Q: What does r²SCAN give for Cu7SnS8 in No. 216?
A: The lowest principal plasma energy is 2.94 eV, the principal plasma energy ratio ħω_p,mid/ħω_p,max is 1, the solar absorptance α_s (flat surface) is 46 %, the visible light transmittance of a film 200 nm thick is 7 %, the Q_LSP (−ε′/ε″) at 555 nm is 0.00 and the reflectance R at λ = 555 nm is 6 %.

Q: What does r2SCAN+rVV10 give for Cu11CoIn4S16 in No. 115 (wavelength: 555, thickness: 200)?
A: The lowest principal plasma energy is 2.71 eV, the principal plasma energy ratio ħω_p,mid/ħω_p,max is 0.96, the reflectance R at λ = 555 nm is 8 %, the Q_LSP (−ε′/ε″) at 555 nm is 0.00, the CIELAB L* is 37 and the redness (a*) is 4.